| Formula | Symmetry | Case | Method | Remark | Result | measured |
|---|---|---|---|---|---|---|
| GaB3NP3 | Pm | - | revTPSS | doubtful: it includes the strain energy of another functional's geometry | formation energy -0.02 eV per atom | - |
| Fe3Co4Pd3 | P3m1 | - | EAM (force field) | - | arithmetic mean of the Voigt and Reuss shear moduli 49.49 GPa; VRH Young's modulus 134.0 GPa; elastic modulus C11 232.1 GPa; elastic modulus C12 142.6 GPa; elastic modulus C13 97.76 GPa; elastic modulus C33 238.5 GPa | - |
| Nb6Pd7 | R-3m | - | r²SCAN | - | V/N 16.4 Å3/atom | - |
| Hf9Pd11 | I4/m | - | HSE06 | - | computed bandgap energy 0.00 eV | - |
| CoAg4Al3 | R3m | NM calculation | PBEsol | - | cell parameter a 2.845 Å; unit-cell parameter c 52.10 Å; density 7.791 g/cm³; average nearest-neighbor distance 2.650 Å | - |
| K2TaNbO6 | Imm2 | - | r2SCAN+rVV10 | - | computed bandgap energy 2.55 eV | KTa0.5Nb0.5O3 (alloy): band gap = 3.6 eV |
| TlLi2BiCl6 | R-3 | - | SevenNet-0 (machine-learned potential) | - | arithmetic mean of the Voigt and Reuss shear moduli 6.98 GPa; VRH Young's modulus 18.33 GPa; elastic modulus C11 28.46 GPa; elastic modulus C12 10.96 GPa; elastic modulus C13 10.57 GPa; elastic modulus C33 26.36 GPa | - |
| YPd4Cu2In | R-3m | - | PBEsol | - | V/N 15.8 Å3/atom | - |
| KLiTeBr4Cl2 | C2 | - | PBEsol | - | computed bandgap energy 2.58 eV | - |
| Ca3LaS4 | Cmmm | - | vdW-DF2 | - | computed bandgap energy 0.00 eV | - |
| C2H4N2S2 | P2_1/c | 1 GPa | rVV10 | without LO-TO splitting | maximum zone-center phonon frequency (no LO-TO splitting) 3084 cm⁻¹ | - |
| NbSi7C8 | P3m1 | - | OFR2 | - | 589 nm reflectivity 28.80 %; n at 589 nm 3.292; extinction coefficient at 589 nm 0.265; n at 193 nm 3.639; extinction coefficient at 193 nm 1.799 | - |